Calculated properties

When an O atom (neighbours Ga at 1.84 Å (which has 3 O), In at 2.12 Å (5 O), In at 2.13 Å (6 O); 2.94 Å from the defect) at an O vacancy (charge 0; the missing O was bonded to 2 Ga and 1 Zn; nearest metals Zn at 1.3 Å, Ga at 1.6 Å, Ga at 1.7 Å, Ga at 3.5 Å and In at 3.8 Å) in low-density a-InGaZnO4 model with ρ = 4.75 g·cm⁻³ is calculated with r2SCAN with half a core hole (remark: such values missed their lab check; a learned potential made the glass), the E_onset(with defect) − E_onset(without defect) for the same atom's O K-edge absorption is -0.50 eV and the O K-edge XAS spectral centroid relative to that of the same atom in the absence of the defect is 0.02 eV.